Calculations on GeSi<sub>5</sub> in Imm2 with Tersoff (force field) yield a volume per atom of 20 Å3/atom. With DFT-PBEsol, we obtain for B2 cobalt aluminide in Pm-3m a bulk modulus B<sub>0</sub> of 194 GPa. As measured, CoAl (Pm-3m) has a bulk modulus of 162 GPa (CsCl type).